Crystal; Space group; Case; Theory; Remark; Result; experimental value
rhombohedral CaBi2ZrO6; R3; -; DFT (r2SCAN); -; "calculated largest spacing between adjacent energy levels near the Fermi level 3.615 eV; calculated energy gap between occupied and unoccupied states 3.615 eV"; -
rhombohedral MgSnF6; R-3; Si at the Sn position, substituted fraction x = 1/4; DFT-PBEsol; -; "calculated largest spacing between adjacent energy levels near the Fermi level 4.791 eV; calculated energy gap between occupied and unoccupied states 4.791 eV"; -
Ca4AsS2Cl; I4/mmm; P substituting for As, 1 in 4; hybrid DFT (HSE06); -; "calculated largest spacing between adjacent energy levels near the Fermi level 2.274 eV; calculated energy gap between occupied and unoccupied states 2.274 eV"; -
orthorhombic perovskite SrSnO3; Pnma; Zr at the Sn position, substituted fraction x = 1/8; hybrid DFT (HSE06); -; "calculated largest spacing between adjacent energy levels near the Fermi level 4.069 eV; calculated energy gap between occupied and unoccupied states 4.069 eV"; undoped SrSnO3 (orthorhombic perovskite, Pnma): band gap = 4.27 eV (indirect)
NiO2; -; F at the O position in a sheet, substituted fraction x = 1/24; hybrid DFT (HSE06); doubtful: differences from other cells or methods may come from unequal k-meshes, smearings or other settings; "calculated largest spacing between adjacent energy levels near the Fermi level 1.442 eV; calculated energy gap between occupied and unoccupied states 1.442 eV; max. atomic spin moment m_s 0.840 μB"; -
trigonal NaCaLaF6; P3; neutral F-site vacancy (next to 2 Ca, 8 F, 1 La and 1 Na), cell size N_atoms = 27; hybrid DFT (HSE06); -; "calculated largest spacing between adjacent energy levels near the Fermi level 6.718 eV; calculated energy gap between occupied and unoccupied states 1.476 eV; M_tot per cell 1 μB; max. atomic spin moment m_s 0.083 μB"; -
monoclinic Sn3Ge5Si4; Cm; -; hybrid DFT (HSE06); -; "calculated largest spacing between adjacent energy levels near the Fermi level 0.238 eV; calculated energy gap between occupied and unoccupied states 0.238 eV"; -
KInCl3; R3; -; hybrid DFT (HSE06); -; "calculated largest spacing between adjacent energy levels near the Fermi level 3.298 eV; calculated energy gap between occupied and unoccupied states 3.298 eV"; -
trigonal BaFeO6I; P312; neutral Ba interstitial, cell size N_atoms = 27; hybrid DFT (HSE06); "not the ground state; doubtful"; calculated largest spacing between adjacent energy levels near the Fermi level 0.887 eV; -
monoclinic Cd4S3Se; Pm; neutral Se-site vacancy, cell size N_atoms = 32; DFT (LDA); -; "calculated largest spacing between adjacent energy levels near the Fermi level 1.283 eV; calculated energy gap between occupied and unoccupied states 1.283 eV"; -
tetragonal Sr3AsClBr2; P4/mmm; neutral Cl antisite on the Br site, cell size N_atoms = 28; hybrid DFT (HSE06); -; "calculated largest spacing between adjacent energy levels near the Fermi level 2.325 eV; calculated energy gap between occupied and unoccupied states 2.325 eV"; -
FrTl3I4; Cmmm; -; DFT (r2SCAN); -; "calculated largest spacing between adjacent energy levels near the Fermi level 2.846 eV; calculated energy gap between occupied and unoccupied states 2.846 eV"; -